Computed values

| crystal | case | method | remark | result |
|---|---|---|---|---|
| H₂O* + Cl* -> HCl* + OH* step on the Si-terminated NbSi₂(101̄2) slab | - | r2SCAN+rVV10//rev-vdW-DF2 | not checked against measurements | surface reaction energy ΔE, each adsorbate in its own cell 0.49 eV |
| the reaction CHCHCHC* → CHCHC* + CH* on Si-terminated ZrSi2(021) (axes c < a < b) | - | RPBE//rev-vdW-DF2 | not checked against measurements | surface reaction energy ΔE, each adsorbate in its own cell -0.70 eV |
| OH- and NH-terminated β-Si₃N₄(0001) (6.0 OH/nm², 6.0 NH/nm²) | reaction aniline → NHPh* + H* (by N-H scission, opening one of the surface's Si-N bonds), 1.50 nm² cell | HSE06-D3(BJ)//r2SCAN+rVV10 | not checked against measurements; the slab has a lower form | energy of the adsorbed products relative to the separated reactants 0.97 eV |
| CH₃NH₂(ads) → CH₃(ads) + NH₂(ads) on Mo(111) | - | r2SCAN+rVV10//rev-vdW-DF2 | not checked against measurements | surface reaction energy ΔE, each adsorbate in its own cell -1.18 eV |
| C5H6(ad) → C5H5(ad) + H(ad) on RuAl(100) (Al-terminated) | - | RPBE//rev-vdW-DF2 | not checked against measurements | surface reaction energy ΔE, each adsorbate in its own cell -0.07 eV |
| the reaction CH2NH2* → CH2NH* + H* on Rh(111) | - | rev-vdW-DF2 | not checked against measurements | surface reaction energy ΔE, each adsorbate in its own cell 0.05 eV |
| H-loss step H₂O* → OH* + H* on the ScSi(010) slab (Sc/Si-terminated, bulk cell edges c < a < b) | - | optB88-vdW//rev-vdW-DF2 | not checked against measurements | surface reaction energy ΔE, each adsorbate in its own cell -1.47 eV |
| *AlH₂Br → *AlHBr + *H over W(110) | - | RPBE//rev-vdW-DF2 | this method puts whole depositions too far uphill | surface reaction energy ΔE, each adsorbate in its own cell -0.19 eV |
| reaction Ru(cyclo[C(C(CH3)2)CHCHC(CH3)CHCH])(tmm)* → Ru(tmm)* + cyclo[C(C(CH3)2)CHCHC(CH3)CHCH]* on Ru(0001) | tmm: trimethylenemethane | r2SCAN+rVV10//rev-vdW-DF2 | this method puts whole depositions too far uphill | surface reaction energy ΔE, each adsorbate in its own cell -0.62 eV |
| SiOCH model surface of methylated a-SiO₂ (2.8 Si-CH₃/nm², 1.4 OH/nm²) | reaction O-H* + APTES → O-Si(OEt)2(C3H8N)* + EtOH (APTES = (3-aminopropyl)triethoxysilane), 1.45 nm² cell | ωB97M-V//r2SCAN+rVV10 | not checked against measurements; one patch of a glass that a learned potential made; the slab may have a lower form | energy of the adsorbed products relative to the separated reactants -1.15 eV; E(separated products) − E(separated reactants) -0.60 eV; energy of the separated products relative to the separated reactants, with surface annealing -0.91 eV; by-product desorption energy 0.55 eV |
| iodine transfer from adsorbed SiI₃N(C(CH₃)(NCH₃))(CH₃) to the Si-terminated (111) face of CoSi₂ (forming SiI₂N(C(CH₃)(NCH₃))(CH₃)* + I*) | - | optB88-vdW//rev-vdW-DF2 | not checked against measurements; a lower, chelated state may have been missed | surface reaction energy ΔE, each adsorbate in its own cell -2.10 eV |
| clean TiN (100) facet | reaction [C6H6N]* + MoO2Br2 → Br* + [C6H6N]MoO2Br at a full inhibitor layer of aniline (bound by aniline → C6H6N* + ½ H2; 4.5 per nm²), 1.78 nm² cell | rev-vdW-DF2//r2SCAN+rVV10 | not checked against measurements; other bonds change too | E(separated products) − E(separated reactants) 0.81 eV |
| reaction chain-C6* → 2 CCC* on Si-terminated C54-TiSi2(111) | chain-C6: a chain of bare carbon atoms | rev-vdW-DF2 | not checked against measurements; the surface itself rearranges | surface reaction energy ΔE, each adsorbate in its own cell 0.02 eV |
| breakdown of CH₂NH already adsorbed on Al/Sc-terminated Al₃Sc(111) into CH₂* and NH* | - | optB88-vdW//rev-vdW-DF2 | not checked against measurements | surface reaction energy ΔE, each adsorbate in its own cell -1.18 eV |
| amorphous CaMgSi2O6 | reaction Mg-O + H2O → Mg-OH + H-O of one molecule with one Mg-O bond, at one 1.91 Å bond picked as typical, with the attacked Mg bonded to 4 O, and the leaving O to 1 Si, 1 Mg and 1 Ca at angles of 98° and 142° to the bond | r2SCAN on r2SCAN+rVV10 geometries | the same calculation in r2SCAN+rVV10 missed its lab check on reaction energies; a learned potential made the glass; other bonds change too; the search is unsure in glasses with a metal; the attacked bond doesn't fully break | net reaction energy E_rxn (reference: molecule in vacuum and empty glass matrix, negative values favorable) 0.85 eV |
| a-Al₂O₃ with an OH site density of 7.2 sites/nm² | reaction SiHCl3 → SiHCl2* + Cl*, 1.11 nm² cell | HSE06-D3(BJ)//r2SCAN+rVV10 | not checked against measurements; a product has no bond to the surface, and might desorb; one patch of a glass that a learned potential made; other bonds change too; the slab has a lower form | energy of the adsorbed products relative to the separated reactants -1.31 eV |
| Pt(111) with a terrace F coverage of 0.9 nm⁻² | etch step *PtF5 + *F → PtF6(g) (the Pt is an adatom, and takes F from the terrace), 1.07 nm² cell | RPBE//r2SCAN+rVV10 | not checked against measurements; its electronic state is in doubt; other bonds change too; the open-shell product is less sure | ΔE_rxn (to separated products) 1.78 eV; E_des of the gaseous product 1.62 eV; product desorption energy from the most stable adsorption geometry found 1.99 eV |
| the reaction SiClCH3* → SiCH3* + Cl* on Si-terminated tetragonal WSi2(112) | - | optB88-vdW//rev-vdW-DF2 | not checked against measurements | surface reaction energy ΔE, each adsorbate in its own cell -0.26 eV |
| Al(CH₃CH(CH₂)CH₃)Cp* → Al(CH₃CH(CH₂)CH₃)* + Cp* on Al/Rh-terminated RhAl(110) (* = adsorbed) | - | optB88-vdW//rev-vdW-DF2 | this method puts whole depositions too far uphill | surface reaction energy ΔE, each adsorbate in its own cell -0.10 eV |
| elementary step SiHCH₃* → CH₃* + SiH* on Si-terminated IrSi(011) (b < a < c setting) | - | rev-vdW-DF2 | not checked against measurements | surface reaction energy ΔE, each adsorbate in its own cell 0.04 eV |
| CCCC(a) → CCC(a) + C(a), Al₃Ta(110), Al termination | - | RPBE//rev-vdW-DF2 | not checked against measurements | surface reaction energy ΔE, each adsorbate in its own cell -0.71 eV |
| reaction Si2Cl6* → 2 SiCl3* on Si-terminated hexagonal MoSi2(10-11) | - | optB88-vdW//rev-vdW-DF2 | not checked against measurements | surface reaction energy ΔE, each adsorbate in its own cell -0.78 eV |
| model native oxide of W: a-WO₃, 4.1 OH nm⁻² | reaction O-H* + Mo(NtBu)2(NMe2)2 → O-Mo(NtBu)(NHtBu)(NMe2)2* (Mo(NtBu)2(NMe2)2 = bis(tert-butylimido)bis(dimethylamido)molybdenum), 1.46 nm² cell | HSE06-D3(BJ)//r2SCAN+rVV10 | not checked against measurements; one patch of a glass that a learned potential made | energy of the adsorbed products relative to the separated reactants -2.03 eV |
| organosilicate glass (SiCOH) with CH3/Si = 1 (Si₂₂C₂₂O₃₃H₆₆ model) | reaction Si-O + NH3 → Si-NH2 + H-O of one molecule with one Si-O bond, at one 1.62 Å bond picked as typical, with the attacked Si bonded to 3 O and 1 C, and the leaving O to 2 Si at an angle of 150° to the bond | r2SCAN+rVV10 | this method missed its lab check on reaction energies; the glass is a bond-switching model | net reaction energy E_rxn (reference: molecule in vacuum and empty glass matrix, negative values favorable) 0.30 eV |